Calculated properties

* trigonal tantalum heminitride (space group P-31m), point defect Sn_N, the lowest of the inequivalent sites: optB86b-vdW on r²SCAN geometries (remark: not checked against measurements) Sn impurity formation energy, referenced to bulk Sn and N₂ 10.18 eV
* surface reaction NH₃* + Cl* → NH₂* + HCl* on the Si-terminated CoSi₂(111) surface: harmonic transition-state theory on rev-vdW-DF2 (remark: this method missed its lab check on barriers; a lower minimum lies just before the saddle) log10 k_fwd (s⁻¹ per site, unit coverages) at 200 °C 3.0, log10 k_fwd (s⁻¹ per site, unit coverages) at 300 °C 4.8, log10 k_fwd (s⁻¹ per site, unit coverages) at 400 °C 6.1